Simulation summary

Ni(111) bearing 4.8 terrace Br per nm², etch step *NiBr + *Br → NiBr2(g) (the Ni is an adatom, and takes Br from the terrace), 0.83 nm² slab cell; rev-vdW-DF2//r2SCAN+rVV10 (remark: not checked against measurements; another form of the site takes a further ligand with no barrier; the open-shell product is less sure); Ea,overall (largest rise from any state to a later one, incl. desorption): 3.11 eV
V_Ga near the interface of Al2SiO5 with the (0001) face of GaN, GaN side of interface 1, the Ga-face (0001) of GaN facing Al2SiO5, 0.8 Å in, 3 N and 1 O neighbours; HSE06 (remark: one site in one model; a metastable level; the defect moves or rebonds away from this site; includes a wider rearrangement of the stack; not converged with the cell's size; this method missed its lab check; includes rebonding); optical (vertical) defect level for charge +3 → +2, referenced to the valence band edge of GaN: 2.98 eV; structural relaxation energy after vertical charging, q = +3 to q = +2: 1.50 eV; optical (vertical) defect level for charge +2 → +3, referenced to the valence band edge of GaN: 0.12 eV; structural relaxation energy after vertical charging, q = +2 to q = +3: 1.37 eV; mass-weighted distortion ΔQ (+3/+2): 5.0 amu^½ Å